{"compound": "alpha-cristobalite SiO2 (101) surface, single silanol coverage 4.9 /nm²", "system": "reaction O-VO(OiPr)2* + H2O + H2O → O-VO(OH)(OiPr)* + iPrOH + H2O (co-reactant's ligand exchange; following O-H* + VO(OiPr)3 → O-VO(OiPr)2* + iPrOH; the grafted V is bonded to one O of the surface), surface cell area 1.63 nm²", "method": "HSE06-D3(BJ)//r²SCAN+rVV10", "remark": "r2SCAN+rVV10 missed its lab check on barriers; a higher saddle may lie on the way", "activation barrier (from the adsorbed state) [eV]": 0.97, "transition-state energy (relative to the separated reactants) [eV]": -0.35, "reverse barrier (from the adsorbed products) [eV]": 0.34, "overall barrier (largest rise from any state to a later one, desorption included) [eV]": 1.73}